Calculated properties

With r²SCAN+rVV10, we obtain for monoclinic SnGe (tin germanide) (#12) (under an applied pressure of 2 GPa) a mean atomic volume of 27 Å³ per atom.
Calculations on cubic intermetallic Au$_{6}$MgAl (#225) with PBEsol yield a mean atomic volume of 17 Å³ per atom.
With r2SCAN, we obtain for Ba8SbAs3 (Amm2) a crystal density of 5.051 g/cm3, a nearest-neighbor distance averaged over all atoms of 3.396 angstrom, a unit-cell parameter a of 7.223 angstrom, a lattice parameter b of 7.217 angstrom, a cell parameter along the c axis of 18.23 angstrom and an average distance from As to its 9 nearest neighbors of 3.578 angstrom.
Calculations on trigonal BaNi$_{2}$As$_{2}$ (barium nickel arsenide) (#164) with PET-OMat-S (machine-learned potential) yield a mean atomic volume of 21 Å³ per atom.
Calculations on monoclinic InAl$_{3}$As$_{2}$SbP (#6) with PET-MAD-S 1.6 (machine-learned potential) yield an enthalpy of formation of -0.4 eV atom⁻¹.
Calculations on orthorhombic PbSi$_{3}$CGe$_{3}$ (#38) (+2.25% equibiaxial strain in (010), other strain components zero) with HSE12s yield a density of states within about 0.2 eV of the Fermi energy of 0.218 states/eV per atom, a strain energy E$_{s}$ of 9.069 meV atom⁻¹ and a half-trace of the in-plane stress tensor (compression negative) of 3.246 GPa.
Calculations on cubic Ti$_{3}$TaN (titanium tantalum nitride) (#221) with r2SCAN yield an enthalpy of formation of -0.8 eV atom⁻¹.
With MACE-MPA-0 (machine-learned potential), we obtain for rhombohedral CdGa$_{4}$Bi$_{4}$Te (cadmium gallium bismuth telluride) (#160) an elastic tensor component C$_{44}$ of 12.68 GPa, a Poisson's ratio (Hill) of 0.327, a longitudinal sound velocity v$_{l}$ (polycrystalline) of 2.986 km/s, a polycrystalline shear wave velocity of 1.515 km/s and a Θ$_{D}$ (elastic) of 157.2 K.
With LDA, we obtain for monoclinic Rb$_{3}$Bi$_{3}$Te$_{2}$SSe$_{3}$ (#8) a calculated bandgap energy of 0.9 eV.
With HSE06, we obtain for tetragonal Ni$_{4}$GeSi (#123) a density of states within about 0.2 eV of the Fermi energy of 0.235 states/eV per atom.
With r2SCAN, we obtain for tetragonal ScNbO$_{4}$ (scandium niobate) (#88) a hole eff. mass (directional harmonic avg.) of 1.855 m0 and a highest Gamma-point phonon wavenumber of the calculated cell of 792.3 cm^-1.
With PBEsol, we obtain for zinc blende beryllium sulphide (#216) (+1.5% equibiaxial strain in (110), other strain components zero) a calculated E$_{g}$ (direct) of 5.362 eV.
With vdW-DF3-opt2, we obtain for wurtzite cadmium(II) oxide (#186) ((10$\bar{1}$0) plane strained biaxially by +3%) a lowest zone-center optical phonon frequency (negative if imaginary) of 49.51 cm^-1.
With HISS+SOC, we obtain for trigonal Cu4SSeTe2 (P3m1, No. 156) (+3% equibiaxial strain in (10-10)) a calculated bandgap energy of 0.0 eV.
Calculations on monoclinic CdZn$_{3}$Se$_{2}$Te$_{2}$ (#8) with Stillinger-Weber (force field) yield a lowest zone-center optical phonon frequency (negative if imaginary) of 71.08 cm^-1.
With vdW-DF-cx, we obtain for rhombohedral In$_{2}$Te (indium telluride) (#166) (under an applied pressure of 6 GPa) a calculated bandgap energy of 0.0 eV.
Calculations on monoclinic In$_{3}$GaN$_{2}$Sb$_{2}$ (#8) with r2SCAN yield an enthalpy of formation of 0.0 eV atom⁻¹.
Calculations on monoclinic MgPb$_{2}$As$_{2}$ (magnesium lead arsenide) (#12) with PBEsol yield a density of states within about 0.4 eV of the Fermi energy of 0.251 states/eV per atom and a highest Gamma-point phonon wavenumber of the calculated cell of 192.8 cm^-1.
Calculations on tetragonal zircon BVO (#141) with PBEsol0 yield a calculated bandgap energy of 4.4 eV.
With PBEsol+D3(BJ), we obtain for trigonal Mg$_{5}$ZnTe$_{6}$ (magnesium zinc telluride) (#162) a lowest zone-center optical phonon frequency (negative if imaginary) of 51.05 cm^-1.
Calculations on monoclinic Sr$_{2}$Cd$_{4}$AlInSi$_{2}$ (#5) (under an applied pressure of 1.5 GPa) with OFR2 yield a mean atomic volume of 23 Å³ per atom.
Calculations on tetragonal intermetallic W$_{4}$Ag (#139) with r2SCAN yield a room-temperature resistivity of 92 micro-ohm cm.
Calculations on Ta8AlGaGe2 (P422) with vdW-DF2 yield a mean atomic volume of 18 Å³ per atom.
With MACE-MPA-0 (machine-learned potential), we obtain for orthorhombic Sr2OIBr (Ima2, No. 46) (-0.75% equibiaxial strain in (100)) a mean atomic volume of 31 Å³ per atom.